First-principles data

the reaction CH3CH2CH3* → CH3CH2CH2* + H* on Si-terminated PtSi(011) (axes b < a < c) was studied in harmonic transition-state theory on RPBE//rev-vdW-DF2 (remark: the reactant is unbound in this method, so this means little), where its log10(kf/s⁻¹) at 200 °C equals -2.5, its log10(kf/s⁻¹) at 300 °C equals -0.1 and its log10(kf/s⁻¹) at 400 °C equals 1.6.
Within r²SCAN, a Zn atom (neighbours O at 1.86, 1.91 and 1.93 Å; nearest metal Ga at 3.03 Å; 2.18 Å from the defect) at an O vacancy (charge +1; the missing O was bonded to 1 In, 2 Ga and 1 Zn; nearest metals Ga at 1.7 Å, Zn at 2.2 Å, In at 2.6 Å, Ga at 2.8 Å and Ga at 3.1 Å) in amorphous InGaZnO_x (In/Ga/Zn molar ratio 1/3/6) (remark: a learned potential made the glass; this form is never the stable one in HSE06) is found to have a s-like net spin within the atom's PAW radius of 0.005 electrons, a p-orbital spin population in the atom's PAW sphere of 0.010 electrons and an on-site d spin population (PAW sphere) of 0.007 electrons.
Within HSE, a Si dangling bond (backed by three N) with added Cl near the interface of SiO2 on Si3N4 (2.0 angstroms inside the Si₃N₄ (amorphous) from interface 1) (remark: one site in one model) is found to have a net spin magnetic moment in charge state 0 of 0.00 μB, a nearest-neighbour distance of the Cl atom (Cl–Si), q = 0 of 2.041 Å and an IAO atomic charge of Cl for the defect in charge state 0 of -0.26 e.
the dissociation of [TiO(C₂H₂O₄)(H₂O)₄]²⁺ into [Ti(C₂O₄)(OH)(H₂O)₃]⁺, H₂O and H⁺ in water (ligand, in any protonation state: oxalate) was studied in r2SCAN-D4/SMD//B3LYP-D4 with 12 explicit outer waters (remark: the same calculation in ωB97M-V/SMD missed its lab check; the method's mean absolute error on like measurements is 2.6 log units; a structure keeps a stray imaginary mode), where its acid dissociation constant (pKa) at 25 °C equals -6.8.
Within HISS, a •Si≡O_3 centre near the Si(001)/SiO₂ interface (model 2) (2.6 Å into the amorphous SiO2 from interface 1, total charge 0, reaction: Si• + H2O → Si-OH + H) (remark: one path at one site in one model; not checked against measurements) is found to have an activation energy of the forward reaction of 1.11 eV, a barrier height for the reverse reaction of 1.59 eV and a total-energy change from initial to final state of -0.48 eV.
Within PBE0-D3(BJ)//ωB97X-D3(BJ), the gas-phase dissociative electron attachment e⁻ + Mg(NH2)2 → Mg(NH2) + NH2⁻ (remark: not checked against measurements) is found to have a thermodynamic threshold energy at 0 K of 2.84 eV.
An In atom (bonded to 5 O at 2.05 to 2.32 Å) in amorphous In-Ga-Zn oxide (In:Ga:Zn = 1:3:2) (defect-free, quenched sample 7) was studied in HSE06 on r2SCAN geometries (remark: such values missed their lab check, which had only other elements; a learned potential made the glass), where its ¹¹⁵In quadrupole coupling C_Q (eQV_zz/h) equals -374 MHz.
CH₃C(O)O* → CH₂C(O)O* + H* on Ir(111) precovered with 9.7 O/nm² (cell cross-section 1.03 nm^2) was studied in harmonic transition-state theory on optB88-vdW//rev-vdW-DF2 (remark: the same calculation in rev-vdW-DF2 missed its lab check on clean surfaces' barriers; the layer rearranges into a higher form than its reference, and a lower one may exist; the barrier may be too high, as the path starts above the reactants' lowest state; the search may have missed a lower arrangement of the layer), where its log10(kf/s⁻¹) at 200 °C equals -8.2, its log10(kf/s⁻¹) at 300 °C equals -4.8, its log10(kf/s⁻¹) at 400 °C equals -2.3 and its log10 of the backward rate constant in site⁻¹ s⁻¹ at 300 °C and unit coverages equals 8.0.
Within r2SCAN+rVV10, the etch reaction Co(s) + 3 PF3(g) → Co(PF3)3(g) of Co(s) (P63/mmc) is found to have an overall reaction energy per removed atom of 0.20 eV.
Mn_Hf in baddeleyite-type hafnia (q = +2, S = 5/2, approximately C1 symmetry) was studied in HSE, where its spin population summed over all Hf atoms equals -0.04 electrons, its spin population summed over all Mn atoms equals 2.96 electrons and its spin population summed over all O atoms equals 2.08 electrons.
Within r2SCAN+rVV10, an N atom (bonded to N, and to Ru of the surface) of intact adsorbed N2 on (2×2)-O_hcp/Ru(0001) at θ_O = 0.25 (θ = 0.99 nm⁻²) is found to have a d_N-N of 1.11 Å, an adsorbate–surface N–Ru bond length of 1.99 Å and a height above the topmost non-hydrogen atom of the adsorbate-free surface of 0.8 Å.
the isolated neutral Zn–Hf diatomic system (lowest-energy state found, zero impact parameter, as a function of c.m. collision energy) was studied in scalar-relativistic MP2 (remark: not checked against measurements; lacks spin-orbit coupling, which matters here; less sure, as one determinant describes the pair poorly), where its distance of closest approach r0 at E = 1 eV equals 2.228 Å, its distance of closest approach r0 at E = 3 eV equals 1.980 Å and its distance of closest approach r0 at E = 10 eV equals 1.652 Å.
CH adsorbed on Pt(111) was studied in rev-vdW-DF2, where its smallest bond length between C of the adsorbate and Pt of the surface equals 1.99 Å and its C-H bond length of the adsorbed species equals 1.10 Å.
Within PBEsol (partly with r2SCAN force constants) + T-matrix and Boltzmann transport, Alᵢ in c-boron nitride (N_defect = 1e20 cm^-3, charge state +3, free-carrier scattering omitted) (remark: the same calculation in r2SCAN missed its lab check on dopants that give free carriers; the defect's scattering is probably a little low) is found to have an average phonon-defect relaxation rate 1/τ at 3 THz, force-constant change only of 0.44 ns⁻¹, an average phonon-defect relaxation rate 1/τ at 4 THz, force-constant change only of 1.4 ns⁻¹, an average phonon-defect relaxation rate 1/τ at 6 THz, force-constant change only of 7.2 ns⁻¹, an average phonon-defect relaxation rate 1/τ at 8 THz, force-constant change only of 25 ns⁻¹, an average phonon-defect relaxation rate 1/τ at 12 THz, force-constant change only of 210 ns⁻¹ and an average phonon-defect relaxation rate 1/τ at 16 THz, force-constant change only of 280 ns⁻¹.
An O atom (bonded to 2 In and 1 Ga at 1.84 to 2.08 Å) in a-InGaZnO₄ (low density, 4.75 g/cc) (quenched, defect-free, sample ID 2) was studied in LAK on r2SCAN geometries (remark: such values missed their lab check; a learned potential made the glass), where its nuclear quadrupole coupling constant C_Q of ¹⁷O equals 4.24 MHz.
Within transition-state theory on rev-vdW-DF2//r2SCAN+rVV10, the reaction SiH3* → SiH2* + H* (decomposition of an adsorbed fragment; the group's H moves to a surface Si atom that is three or more bonds from its site, and its Si atom bonds to a surface Si atom that is two bonds from its site) at the two atoms of one dimer (Si-SiH3 and Si-H) on otherwise clean Si(001)-2×1, strained by −3.0% in its plane (2.22 nm² cell) (remark: r2SCAN+rVV10 missed its lab check on barriers; a state with two lone dangling bonds may have a lower, spin-polarized form) is found to have a log10 of the rate constant in s⁻¹ at 400 °C of 4.2, a log10 of the rate constant in s⁻¹ at 600 °C of 5.9, a log10 of the rate constant in s⁻¹ at 800 °C of 7.0 and a log10 of the rate constant in s⁻¹ at 1000 °C of 7.8.
Within GGA-PBEsol, a 5-atom Rh cluster on clean beta-phase Si₃N₄(0001) (not reacted with the substrate) (remark: the same calculation in r2SCAN+rVV10 missed its lab check; the surface is metastable, as it has a lower form; the flat form isn't level) is found to have an energy of the heaped or upright form less the flat-lying form of 1.02 eV.
Within r2SCAN+rVV10, an O atom (in a molecule with no bond to the surface; bonded to H and C; accepting 2 H bonds from O, donating an H bond to O) of intact adsorbed MeOH on α-cristobalite SiO2(101) with 4.9 single silanols per nm² (coverage 0.61 per nm²) is found to have a bond distance R(O–H) of 0.98 Å, a bond distance R(O–C) of 1.43 Å, a shortest accepted hydrogen-bond distance r(H···A) with O as donor of 1.75 Å, a r(H···O) as hydrogen-bond donor of 1.81 Å and a height above the topmost non-hydrogen atom of the adsorbate-free surface of 1.0 Å.
Within r2SCAN-D4//ωB97X-D3(BJ), gaseous GaCl2(NH2) (name: amidodichlorogallium) (remark: not checked against measurements) is found to have an adiabatic ionisation energy of 9.64 eV, an adiabatic electron affinity (EA_a) of 1.25 eV and a vertical detachment energy of the anion of 2.74 eV.
Within rev-vdW-DF2//r2SCAN+rVV10, the reaction O-H* + HfCp2Cl2 → O-Hf(C5H5)Cl2* + CpH (HfCp2Cl2 = dichlorobis(cyclopentadienyl)hafnium) on amorphous WO₃ slab with a surface OH density of 4.1 per nm², modeling the native oxide on tungsten (simulation cell cross-section 1.46 nm²) (remark: not checked against measurements; one patch of a glass that a learned potential made) is found to have an adsorbed-product state energy with respect to the isolated reactants of -0.63 eV, a reaction energy from the separated reactants to the separated products of -0.26 eV and a reaction energy for desorption of the gaseous product of 0.37 eV.
the reaction Rh(acac)(cod)* → Rh(cyclo[CH2CH2CHCHCH2CHCHCH])(acac)* + H* on Rh(111) precovered with 10.2 Si per nm² (1.57 nm² cell, acac: acetylacetonate, cod: 1,5-cyclooctadiene) was studied in harmonic transition-state theory on RPBE//rev-vdW-DF2 (remark: the barrier may be far too high, as the path may not begin at the reactant's lowest pose; the surface itself rearranges; only an estimate, as no saddle converged; may be too fast, as any rise to the separated fragments isn't counted), where its log10 of the fraction of gas-phase collisions with the surface that lead to reaction at 300 °C equals -6.9.
the gas-phase dissociative ionization e⁻ + ZnEtBr → ZnBr + C2H5⁺ + 2 e⁻ was studied in ωB97M-V//ωB97X-D3(BJ) (remark: not checked against measurements), where its thermodynamic threshold energy at 0 K equals 10.89 eV.
Within B3LYP-D4/C-PCM with 12 explicit outer waters, the neutral complex [Zn(C₆H₆O₇)(H₂O)₃] in water (octahedral, singlet, ligand bound by 1 alcohol OH and 2 carboxyl O, protonated at carboxyl O and coordinated alcohol O; ligand, in any protonation state: citrate) is found to have a mean zinc–carboxyl oxygen bond length of 2.114 Å, a mean bond length from Zn to the ligand's alcohol OH of 2.174 Å, a mean bond length ⟨Zn–Ow⟩ of 2.108 Å, a number of H-bonds donated to outer-shell waters of 7 and a no. of H-bonds accepted from outer H₂O of 7.
Hg₂Cs (Imma, #74) (r2SCAN-relaxed structure, a < b < c) was studied in LAK, where its specific Sharvin conductance, (111) plane equals 0.282 ×10¹⁵ S/m².
CaAl₂ (Fd-3m, #227) (0.2 at% Ca above stoichiometry) was studied in r2SCAN + dilute-defect thermodynamics (remark: this method missed its lab check on diffusion in compounds), where its Q_eff (E_f + Em) for diffusion via Al vacancies at 300 °C equals 1.54 eV, its Q_eff (E_f + Em) for diffusion via Ca vacancies at 300 °C equals 3.48 eV, its Q_eff (300 °C, Al antisite-vacancy pair, formation + migration) equals 7.19 eV, its Q_eff (300 °C, Ca antisite-vacancy pair, formation + migration) equals 1.50 eV, its effective diffusion activation energy at 300 °C, divacancy mechanism, including formation and migration terms equals 4.06 eV and its Q_eff (300 °C, Al interstitial, formation + migration) equals 3.85 eV.
Wᵢ in monoclinic arsenic selenide (P2₁/c, #14) was studied in HSE (remark: a lower state may be missing; this method missed its lab check on levels), where its no-phonon line energy for electron trapping by the defect in charge state +1 equals 1.10 eV, its lattice reorganization energy λ (e⁻ capture, initial q = +1) equals 0.15 eV, its average phonon energy for electron capture in charge state +1 equals 19 meV, its S (Huang–Rhys, lower bound) for e⁻ capture at q = +1 equals 8.2, its classical energy barrier to non-radiative electron capture by the defect in charge state +1 equals 1.44 eV and its emission peak energy for radiative electron capture in charge state +1 equals 0.94 eV.
Within r2SCAN+rVV10, a free-standing Hf₀.₅Zr₀.₅O₂ slab (parent phase: antipolar orthorhombic Pbca, orientation: (210), cation layers: 7) (indexed with a = 10.0 Å, b = 5.2 Å, c = 5.1 Å, alternating Hf/Zr layers, no adsorbates) (remark: not checked against measurements) is found to have a cation layer 1 effective coordination number (layers numbered from the higher-vacuum-level side) of 4.5, a cation layer 2 effective coordination number (layers numbered from the higher-vacuum-level side) of 6.7, a cation layer 3 effective coordination number (layers numbered from the higher-vacuum-level side) of 6.8, a cation layer 4 effective coordination number (layers numbered from the higher-vacuum-level side) of 6.8, a cation layer 5 effective coordination number (layers numbered from the higher-vacuum-level side) of 6.9 and a cation layer 6 effective coordination number (layers numbered from the higher-vacuum-level side) of 6.7.
C_Al in AlIn₃As₄ (P-43m, #215) (atomically ordered alloy, each species in equilibrium with its pure elemental phase) was studied in r2SCAN+rVV10 with HSE06 band edges (remark: not checked against measurements), where its defect formation energy E^f for a mid-gap Fermi level equals 5.29 eV and its ground-state defect charge for EF − EV = Eg/2 equals 1 e.
A Cl atom (in ClMoO2; bonded to Mo; accepting an H bond from O) of the adsorbed product of the step O-H* + MoO2Cl2 → O-MoO2Cl* + HCl on hydroxylated (111)-oriented MgO slab with 13.1 bridged OH groups per nm² (θ = 1.09 nm⁻²) was studied in HSE06 ΔSCF on r2SCAN+rVV10 geometries (remark: its lab check passed, but had no case like this; the product may have lower forms), where its Cl 2p3/2 binding energy (referenced to the vacuum level of the adsorbate-free surface, calibrated to one measured line) equals 201.39 eV.
Within LAK on r2SCAN geometries, a Zn atom (with a share of the trapped electrons; neighbours O at 1.95 and 1.96 Å; nearest metal Zn at 2.59 Å; 1.35 Å from the defect) at an O vacancy (charge 0; the missing O was bonded to 1 In and 3 Zn; nearest metals Zn at 1.4 Å, Zn at 1.8 Å, Zn at 1.9 Å, In at 2.3 Å and Zn at 3.0 Å) in indium zinc oxide (amorphous, 1 In per 1 Zn) (remark: such values missed their lab check; a learned potential made the glass) is found to have a ⁶⁷Zn C_Q of 42.2 MHz and an electric field gradient asymmetry parameter of 0.18.
Within rev-vdW-DF2//r2SCAN+rVV10, MoF6 adsorbed on H/O/TiN(111) with a full O layer on the next-layer N sites and an H:O ratio of 1:3, H sitting on O (simulation cell cross-section 0.93 nm²) (remark: not checked against measurements; includes a rearrangement of the surface) is found to have an adsorption energy for molecular (undissociated) adsorption, negative if favourable of -1.44 eV.
A free-standing 1.14 nm thick (001) film of TaP (I41md) (8 atomic layers, unlike faces with the top one Ta-terminated, 300 K, current along the less conductive in-plane <100> axis) was studied in PBEsol + non-self-consistent spin-orbit coupling on rescaled r2SCAN geometries (remark: not checked against measurements; functionals differ widely on its moments), where its ballistic conductance per unit width for a Fermi level shift of -0.2 eV equals 6.49 G₀/nm, its ballistic conductance per unit width for a Fermi level shift of -0.1 eV equals 6.57 G₀/nm, its ballistic conductance per unit width for a Fermi level shift of +0.1 eV equals 5.79 G₀/nm and its ballistic conductance per unit width for a Fermi level shift of +0.2 eV equals 5.07 G₀/nm.